Calculated properties

Calculations on a (110)-oriented cubic WMn2Al surface (Fm-3m, no. 225) (6.2 Å thick film) with r2SCAN yield a density of states within about 0.2 eV of the Fermi energy of 0.600 states/eV per atom, a spin polarisation in the vicinity of the Fermi level of -42.87 % and a highest spin magnetic moment among all atomic sites of 2.871 μ_B.
Calculations on a (110)-oriented tetragonal WIr2In surface (P4/mmm, no. 123) (8.1 Å thick film) with PBEsol (remark: doubtful) yield a density of states within about 0.2 eV of the Fermi energy of 0.751 states/eV per atom.